Task: estimate the DFT-LDA result for Hg substituting for In in Ni6InAs (space group P4/mmm) (1 in 4) (remark: doubtful: it includes the strain energy of another functional's geometry).
Answer: ΔE$_{sub}$ 0.94 eV

Task: estimate the GGA-PBE result for Pb substituting for Ga in Ag2Ga2TeSe3 (space group Fmm2) (1 in 8) (remark: doubtful: it includes the strain energy of another functional's geometry).
Answer: ΔE$_{sub}$ 0.89 eV

Q: What does r²SCAN give for a Sn dopant on a Zr site (Sn$_{Zr}$) in rhombohedral Ti$_2$ZrHf$_2$N$_5$ (space group #160) (site fraction 1/4) (remark: doubtful: it includes the strain energy of another functional's geometry)?
A: The ΔE$_{sub}$ is 6.78 eV.

Q: What does DFT-LDA give for O substituting for P in NbAsP (space group C2/m) (1 in 12) (remark: doubtful: it includes the strain energy of another functional's geometry)?
A: The ΔE$_{sub}$ is -0.88 eV.

Task: estimate the GGA-PBE result for a H dopant on an O site (H$_{O}$) (6-fold site) in orthorhombic TiBaO$_3$ (space group #35) ((110)-oriented, in-plane biaxial strain of +2.4%, 1 of 18 sites doped).
Answer: ΔE$_{sub}$ 4.17 eV

Task: estimate the GGA-PBE result for Rb substituting for K (8-fold site) in K3TaO8 (space group I-42m) (1 in 6).
Answer: ΔE$_{sub}$ 0.02 eV

Q: What does SevenNet-0 (machine-learned potential) give for a Sb dopant on a Si site (Sb$_{Si}$) (next to 1 Co and 3 Ni) in trigonal NiCo$_2$Si$_6$ (space group #164) (site fraction 1/24)?
A: The ΔE$_{sub}$ is 0.92 eV.

Task: estimate the rev-vdW-DF2 result for a Pb dopant on a Sb site (Pb$_{Sb}$) in trigonal YGe$_2$SbTe$_5$ (space group #156) (site fraction 1/4) (remark: doubtful).
Answer: ΔE$_{sub}$ -0.19 eV

Task: estimate the GGA-PBEsol result for a Sn dopant on an Al site (Sn$_{Al}$) (next to 2 As and 2 P) in orthorhombic Al$_3$P$_2$As (space group #44) (site fraction 1/15).
Answer: ΔE$_{sub}$ 1.76 eV

Task: estimate the GGA-PBEsol result for In substituting for Au in SrAuSi3 (space group I4mm) (1 in 5).
Answer: ΔE$_{sub}$ 1.68 eV

Q: What does GGA-PBEsol give for a Bi dopant on a Cd site (Bi$_{Cd}$) (next to 1 S and 3 Se) in rhombohedral Cd$_2$SSe (space group #160) (-3% biaxial strain in the (0001) plane (cubic {111}), 1 in 14 substituted)?
A: The ΔE$_{sub}$ is 2.17 eV.

Task: estimate the revTPSS result for chlorine incorporated on the sulfur sublattice (ClS) in orthorhombic Mg3SSeTe (space group Imm2, #44) (substitution level 1/5) (remark: doubtful: it includes the strain energy of another functional's geometry).
Answer: ΔE$_{sub}$ 1.51 eV